Computed values

Formula  Symmetry  Functional  Result
W3CsCl9  P-3, #147  r2SCAN+U+rVV10  mean spins with what they induce (W) 2 μB
NiRa2N2  I4/mmm, #139  r2SCAN meta-GGA  mean spins with what they induce (Ni) 1.82 μB
NiBa2Te4O10Cl2  P-1, #2  r2SCAN+U  mean spins with what they induce (Ni) 2 μB
IrYCaO6  P-31c, #163  r2SCAN meta-GGA  mean spins with what they induce (Ir) 1.97 μB
Cu2PtRh  R-3m, #166  r2SCAN meta-GGA  mean spins with what they induce (Rh) 0.39 μB
CoCs4Cl6  Cc, #9  r2SCAN+U+rVV10  mean spins with what they induce (Co) 3 μB
RuMn4Mo  F-43m, #216  r2SCAN meta-GGA  mean spins with what they induce (Mn) 2.5 μB
VZrBr6  P-31m, #162  r2SCAN+U+rVV10  mean spins with what they induce (V) 3 μB